Computed values

When an O atom (bonded to 1 In, 2 Ga and 1 Zn; 3.18 Å from the defect) at interstitial H (charge +1; as a hydroxyl; nearest metals Zn at 2.3 Å, In at 2.7 Å, In at 2.7 Å, In at 2.8 Å and Zn at 3.0 Å) in non-crystalline InGaZnO4 formed by cooling at 3 kelvin per picosecond is calculated with HSE06 on r2SCAN geometries (remark: such values missed their lab check; a learned potential made the glass), the ¹⁷O C_Q is 3.63 MHz.